Computed values

Formula	Symmetry	System	Method	Cell volume per atom [A^3/atom]
MgZnO2	P3m1	-	MACE-MPA-0+D3(BJ) (machine-learned potential)	12.0
CoNiGeSi	P21/m	-1.5% biaxial strain in the (001) plane	PBEsol	12.1